Computed values

Q: What does HSE06 hybrid DFT give for Mg on In's site next to a vacancy of In in bixbyite In2O3 (space group Ia-3) (in its lowest form at each charge) (remark: the pair may not be bound; the supercell may bias an open shell's anisotropy; its two charges lie on unlike sites or axes; a charge isn't stable at this strain; not checked against measurements)?
A: The defect level (-1/-3) above E_v with +2% biaxial strain in the (001) plane, in the energetically preferred orientation is 2.491 eV.